Simulation summary

- CsCuCo₂Cl₆ [C2/c, No. 15]: r2SCAN+U+rVV10 ⟨V_Bader⟩(Cs) 36.5 Å³, ⟨V_Bader⟩(Cu) 14.4 Å³, ⟨V_Bader⟩(Co) 12.2 Å³, ⟨V_Bader⟩(Cl) 28.9 Å³
- Sr₆SbS₄ [Cmcm, No. 63]: r2SCAN+rVV10 ⟨V_Bader⟩(Sr) 20.8 Å³, ⟨V_Bader⟩(Sb) 57.8 Å³, ⟨V_Bader⟩(S) 36.3 Å³
- Mg₄Cu₂Ga₅ [P2/m, No. 10]: DFT (r2SCAN) ⟨V_Bader⟩(Mg) 6.2 Å³, ⟨V_Bader⟩(Cu) 20.6 Å³, ⟨V_Bader⟩(Ga) 24.2 Å³
- Mg₃GaAl [Immm, No. 71]: DFT (r2SCAN) ⟨V_Bader⟩(Mg) 9.8 Å³, ⟨V_Bader⟩(Ga) 39.9 Å³, ⟨V_Bader⟩(Al) 31.8 Å³
- EuAl₄S₇ [Pmn2₁, No. 31]: DFT (r2SCAN) ⟨V_Bader⟩(Eu) 25.1 Å³, ⟨V_Bader⟩(Al) 5.1 Å³, ⟨V_Bader⟩(S) 33.3 Å³
- Hf8C4ON3 [R-3m]: DFT (r2SCAN) ⟨V_Bader⟩(Hf) 11.2 Å³, ⟨V_Bader⟩(C) 13.5 Å³, ⟨V_Bader⟩(O) 11.6 Å³, ⟨V_Bader⟩(N) 12.7 Å³
- Ca₄Sn₃GeN₈ [R-3m, No. 166]: DFT (r2SCAN) ⟨V_Bader⟩(Ca) 11.3 Å³, ⟨V_Bader⟩(Sn) 11.7 Å³, ⟨V_Bader⟩(Ge) 9.2 Å³, ⟨V_Bader⟩(N) 14.1 Å³
- Fr₄BiSbCl₁₂ [P4/mmm, No. 123]: r2SCAN+rVV10 ⟨V_Bader⟩(Fr) 40.6 Å³, ⟨V_Bader⟩(Bi) 19.7 Å³, ⟨V_Bader⟩(Sb) 12.3 Å³, ⟨V_Bader⟩(Cl) 32.1 Å³
- Sr₃Mn₂ScO₉ [P-3m1, No. 164]: r2SCAN+U ⟨V_Bader⟩(Sr) 15.5 Å³, ⟨V_Bader⟩(Mn) 6.5 Å³, ⟨V_Bader⟩(Sc) 7.8 Å³, ⟨V_Bader⟩(O) 12.2 Å³
- C₃H₆F₃O₃SSe₂ [P-1, No. 2]: r2SCAN+rVV10 ⟨V_Bader⟩(C) 9.2 Å³, ⟨V_Bader⟩(H) 5.8 Å³, ⟨V_Bader⟩(O) 17.6 Å³, ⟨V_Bader⟩(Se) 24.7 Å³, ⟨V_Bader⟩(S) 4.9 Å³, ⟨V_Bader⟩(F) 15.2 Å³
- Yb₂Zn₃Ge₃ [C2/m, No. 12]: DFT (r2SCAN) ⟨V_Bader⟩(Yb) 16.3 Å³, ⟨V_Bader⟩(Zn) 15.9 Å³, ⟨V_Bader⟩(Ge) 24.4 Å³
- MnTi3Sn2(PO4)6 [R3]: r2SCAN+U ⟨V_Bader⟩(Mn) 10.2 Å³, ⟨V_Bader⟩(Ti) 6.8 Å³, ⟨V_Bader⟩(Sn) 24.2 Å³, ⟨V_Bader⟩(P) 2.8 Å³, ⟨V_Bader⟩(O) 15.7 Å³
- Ba(NH3)2Se2 [P-1]: r2SCAN+rVV10 ⟨V_Bader⟩(Ba) 26.6 Å³, ⟨V_Bader⟩(N) 17.5 Å³, ⟨V_Bader⟩(H) 4.1 Å³, ⟨V_Bader⟩(Se) 34.7 Å³
- Y₂FeB₆ [Pbam, No. 55]: DFT (r2SCAN) ⟨V_Bader⟩(Y) 12.4 Å³, ⟨V_Bader⟩(Fe) 10.9 Å³, ⟨V_Bader⟩(B) 9.5 Å³
- K₃Na₂IrO₆ [C2/m, No. 12]: DFT (r2SCAN) ⟨V_Bader⟩(K) 17.8 Å³, ⟨V_Bader⟩(Na) 8.3 Å³, ⟨V_Bader⟩(Ir) 10.4 Å³, ⟨V_Bader⟩(O) 15.2 Å³
- BiNb₃(PO₄)₆ [R3, No. 146]: DFT (r2SCAN) ⟨V_Bader⟩(Bi) 17.5 Å³, ⟨V_Bader⟩(Nb) 8.9 Å³, ⟨V_Bader⟩(P) 2.8 Å³, ⟨V_Bader⟩(O) 16.7 Å³
- Mn₃Al₅ [Cmmm, No. 65]: DFT (r2SCAN) ⟨V_Bader⟩(Mn) 15.9 Å³, ⟨V_Bader⟩(Al) 13.1 Å³
- YCu2Sn [P63/mmc]: DFT (r2SCAN) ⟨V_Bader⟩(Y) 15.3 Å³, ⟨V_Bader⟩(Cu) 16.9 Å³, ⟨V_Bader⟩(Sn) 25.1 Å³
- BaSiF₆ [R-3m, No. 166]: DFT (r2SCAN) ⟨V_Bader⟩(Ba) 22.7 Å³, ⟨V_Bader⟩(Si) 2.3 Å³, ⟨V_Bader⟩(F) 13.2 Å³
- CuMo3S4 [P-1]: DFT (r2SCAN) ⟨V_Bader⟩(Cu) 13.0 Å³, ⟨V_Bader⟩(Mo) 13.1 Å³, ⟨V_Bader⟩(S) 21.1 Å³
- C₆H₁₅N₃O₇ [P2₁, No. 4]: r2SCAN+rVV10 ⟨V_Bader⟩(C) 7.1 Å³, ⟨V_Bader⟩(H) 4.4 Å³, ⟨V_Bader⟩(O) 16.4 Å³, ⟨V_Bader⟩(N) 10.2 Å³
- SrCa19 [P4/mmm]: DFT (r2SCAN) ⟨V_Bader⟩(Sr) 32.1 Å³, ⟨V_Bader⟩(Ca) 44.1 Å³
- CaAu₃Si₂ [C2/m, No. 12]: DFT (r2SCAN) ⟨V_Bader⟩(Ca) 13.6 Å³, ⟨V_Bader⟩(Au) 23.9 Å³, ⟨V_Bader⟩(Si) 15.3 Å³
- Li₁₄Mn₂S₉ [P-3, No. 147]: DFT (r2SCAN) ⟨V_Bader⟩(Li) 3.6 Å³, ⟨V_Bader⟩(Mn) 13.7 Å³, ⟨V_Bader⟩(S) 38.4 Å³